When a surface Ta atom (bonded to 5 N, and to Cl of the adsorbate; 0.6 Å below the adsorbate-free surface's top heavy atom) beside reacted SiCl2 (split into ClSi (on N and Ta) and Cl (on Ta)) on clean cubic TaN(100) in a distorted geometry (adsorbate coverage of 0.65 per nm²) is calculated with r2SCAN+rVV10 (remark: the thin slab distorts; the surface is metastable, as it has a lower form; includes a rearrangement of the slab; other products may be lower), the distance from Ta to its nearest bonded N neighbour is 2.10 angstrom, the distance from Ta to its farthest bonded N neighbor is 2.31 angstrom and the interatomic distance of the Ta-Cl bond (substrate to adsorbate) is 2.66 angstrom.